DFT results

formula & case & theory & energy relative to the unstrained structure [meV per atom] & average of the two in-plane principal stresses (tension taken as positive) [GPa] \\
\hline
BC8 Si & -1.5% biaxial strain parallel to (001) & DFT-LDA & 4.920 & -3.077 \\